Within HSE06 hybrid DFT, a pair made of a tungsten substitutional on hafnium and a strontium substitutional on hafnium in monoclinic HfO$_{2}$ (space group P2$_{1}$/c) (charge +1, spin 1/2, about C1 symmetry, nucleus: O with 1 O at 2.07 Å and 4 Hf at 2.21 to 2.49 Å, 2.07 Å from the atom with the most spin) (remark: this charge is never the stable one) is found to have an isotropic ¹⁷O HFCC of -81.0 MHz, an anisotropic ¹⁷O hyperfine coupling constant b (A∥ = a + 2b) of -72.3 MHz, a C$_{Q}$(¹⁷O) of -6.55 MHz, an electric field gradient asymmetry parameter of 0.06, a Voronoi spin population of the atom of 0.441 electrons and an integrated s spin density inside the atomic PAW sphere of 0.013 electrons.